Computed values

We ran PBEsol on hcp Y (space group P63/mmc) (-1.2% biaxial strain in the (0001) plane) and found that its density of states N(E) averaged over approximately EF ± 0.2 eV is 1.971 states/eV per atom, its energy relative to the unstrained structure is 2.278 meV atom⁻¹ and its average in-plane normal stress (+ tensile, − compressive) is -1.000 GPa.
When HfNb2CN2 (space group I4mm, #107) (constrained to the TiNb2CN2 lattice) is calculated with r²SCAN, the density of states N(E) averaged over approximately EF ± 0.2 eV is 0.293 states/eV per atom.
When Ta2Si3C5 (space group P3m1, #156) (+1.5% uniaxial deformation along [0001]) is calculated with PBE, the density of states N(E) averaged over approximately EF ± 0.2 eV is 0.236 states/eV per atom, the energy relative to the unstrained structure is 3.088 meV atom⁻¹ and the uniaxial stress σ (positive in tension) is 5.431 GPa.
When BiRuSc2O6 (space group R3, #146) (P = 5 GPa) is calculated with PBEsol, the density of states N(E) averaged over approximately EF ± 0.2 eV is 0.438 states/eV per atom, the near-EF spin polarization is -92.88 % and the largest on-site spin moment is 0.751 μB.
We ran PBEsol on Fe2Co2PdNi (space group P4/mmm) and found that its density of states N(E) averaged over approximately EF ± 0.2 eV is 0.920 states/eV per atom, its near-EF spin polarization is -67.60 % and its largest on-site spin moment is 2.758 μB.
When L10 PdZn (space group P4/mmm, #123) is calculated with PBE, the density of states N(E) averaged over approximately EF ± 0.2 eV is 0.214 states/eV per atom and the average Fermi velocity is 11.62 10⁵ m/s.
We ran LDA on RuCoGa2 (space group P4/mmm, #123) (P = 6 GPa) and found that its density of states N(E) averaged over approximately EF ± 0.2 eV is 0.537 states/eV per atom and its average Fermi velocity is 3.821 10⁵ m/s.
We ran LDA (VWN) on WAl3N4 (space group P-6m2) and found that its density of states N(E) averaged over approximately EF ± 0.2 eV is 0.204 states/eV per atom.
We ran WC on AuGaAl (space group F-43m, #216) ((001)-plane biaxial strain: +1.5%) and found that its density of states N(E) averaged over approximately EF ± 0.2 eV is 0.296 states/eV per atom, its average Fermi velocity is 11.15 10⁵ m/s, its energy relative to the unstrained structure is 2.559 meV atom⁻¹ and its average in-plane normal stress (+ tensile, − compressive) is 1.403 GPa.
When BeFeNi2 (space group P4/mmm, #123) ((001)-plane biaxial strain: +2.25%) is calculated with LAK, the density of states N(E) averaged over approximately EF ± 0.2 eV is 0.440 states/eV per atom, the average Fermi velocity is 5.255 10⁵ m/s, the near-EF spin polarization is -38.73 % and the largest on-site spin moment is 3.115 μB.
When VCl (space group Fm-3m, #225) is calculated with LDA (remark: not the ground state), the density of states N(E) averaged over approximately EF ± 0.2 eV is 1.611 states/eV per atom, the average Fermi velocity is 2.896 10⁵ m/s, the near-EF spin polarization is 62.65 % and the largest on-site spin moment is 2.156 μB.
We ran PBE+D3(BJ) on In2Se (space group I4/mmm, #139) and found that its density of states N(E) averaged over approximately EF ± 0.2 eV is 0.168 states/eV per atom and its average Fermi velocity is 5.308 10⁵ m/s.
When TaInS2 (space group P-6m2) is calculated with PBE, the density of states N(E) averaged over approximately EF ± 0.2 eV is 0.365 states/eV per atom, the average Fermi velocity is 5.132 10⁵ m/s, the isotropically averaged Drude plasma energy is 3.716 eV, the ωp (basal plane) is 4.055 eV, the ħω_p,c is 2.925 eV and the orientationally averaged ρλ figure of merit is 21.48 10⁻¹⁶ Ω m².
We ran r2SCAN+rVV10 on MgSnGe2Sb4 (space group Cm, #8) and found that its density of states N(E) averaged over approximately EF ± 0.2 eV is 0.375 states/eV per atom.
We ran LDA on ordered TiW0.5Mo0.5Si2 (space group Pm, #6) (ε_biax = +3% in the (001) plane, all other strains zero) and found that its density of states N(E) averaged over approximately EF ± 0.2 eV is 0.478 states/eV per atom, its energy relative to the unstrained structure is 34.54 meV atom⁻¹ and its average in-plane normal stress (+ tensile, − compressive) is 12.32 GPa.
When B2 FeRh (space group Pm-3m, #221) is calculated with WC, the density of states N(E) averaged over approximately EF ± 0.2 eV is 1.074 states/eV per atom, the average Fermi velocity is 3.016 10⁵ m/s, the near-EF spin polarization is -77.18 % and the largest on-site spin moment is 3.163 μB. Experiment gives it an ordered moment of 3.1 μB (ordered, for Fe, ferromagnetic phase, approximate).
When NiAs-type NiS (+2% uniaxial deformation along [1-100], cell otherwise fixed) is calculated with PBEsol, the density of states N(E) averaged over approximately EF ± 0.2 eV is 0.637 states/eV per atom, the average Fermi velocity is 3.468 10⁵ m/s, the energy relative to the unstrained structure is 2.880 meV atom⁻¹ and the uniaxial stress σ (positive in tension) is 3.829 GPa.
When ordered Zr0.5Ti0.5Ge (space group Cmmm, #65) is calculated with vdW-DF-C09, the density of states N(E) averaged over approximately EF ± 0.2 eV is 0.454 states/eV per atom and the average Fermi velocity is 3.457 10⁵ m/s.
We ran PBEsol on Ni4AlSi (space group P-6m2, #187) and found that its density of states N(E) averaged over approximately EF ± 0.2 eV is 0.519 states/eV per atom.
We ran WC on LaMn2Li3 (space group P6/mmm, #191) (remark: not the ground state) and found that its density of states N(E) averaged over approximately EF ± 0.2 eV is 0.910 states/eV per atom, its near-EF spin polarization is -36.43 % and its largest on-site spin moment is 3.317 μB.
When CrMnO3 (space group R-3, #148) is calculated with PBE, the density of states N(E) averaged over approximately EF ± 0.2 eV is 0.567 states/eV per atom, the near-EF spin polarization is 87.69 % and the largest on-site spin moment is 3.422 μB.
We ran PBE on Fe3Ni3AlSb (space group Amm2, #38) (ε_biax = +1.5% in the (001) plane, all other strains zero) and found that its density of states N(E) averaged over approximately EF ± 0.2 eV is 0.836 states/eV per atom, its near-EF spin polarization is -33.42 % and its largest on-site spin moment is 2.111 μB.
When KRbVF6 (space group F-43m, #216) is calculated with PBE+U, the density of states N(E) averaged over approximately EF ± 0.2 eV is 0.844 states/eV per atom, the near-EF spin polarization is 100 % and the largest on-site spin moment is 1.111 μB.
When MnP-type PtGe (ε_biax = +2.25% in the (001) plane, all other strains zero) is calculated with rSCAN, the density of states N(E) averaged over approximately EF ± 0.2 eV is 0.238 states/eV per atom.
When GaBi (space group Pm-3m, #221) is calculated with PBEsol, the density of states N(E) averaged over approximately EF ± 0.2 eV is 0.545 states/eV per atom.
When a 2D slab of HfPtZr2Te8 is calculated with AM05, the density of states N(E) averaged over approximately EF ± 0.2 eV is 0.360 states/eV per atom.
When antiperovskite Sc3InN (space group Pm-3m) (-1% biaxial strain in the (001) plane) is calculated with PBEsol, the density of states N(E) averaged over approximately EF ± 0.2 eV is 0.452 states/eV per atom, the energy relative to the unstrained structure is 3.042 meV atom⁻¹ and the average in-plane normal stress (+ tensile, − compressive) is -2.757 GPa.
We ran WC on Ir3Ni3GeSi2 (space group P-6) (-2.25% biaxial strain in the (0001) plane) and found that its density of states N(E) averaged over approximately EF ± 0.2 eV is 0.551 states/eV per atom.
We ran AM05 on HgGe4S5 (space group I4/mmm, #139) and found that its density of states N(E) averaged over approximately EF ± 0.2 eV is 0.162 states/eV per atom.
We ran PBEsol on HfWZr2Si4 (space group Pm) (-3% uniaxial strain along [010]) and found that its density of states N(E) averaged over approximately EF ± 0.2 eV is 0.446 states/eV per atom, its energy relative to the unstrained structure is 7.226 meV atom⁻¹ and its uniaxial stress σ (positive in tension) is -4.935 GPa.
We ran PBE on NaCd (space group Pmmn, #59) and found that its density of states N(E) averaged over approximately EF ± 0.2 eV is 0.390 states/eV per atom.
We ran GFN1-xTB (tight binding) on GeSi3C3Sn (space group P3m1) (+0.5% uniaxial strain along [1-100]) and found that its density of states N(E) averaged over approximately EF ± 0.2 eV is 0.091 states/eV per atom, its energy relative to the unstrained structure is 0.114 meV atom⁻¹ and its uniaxial stress σ (positive in tension) is 0.947 GPa.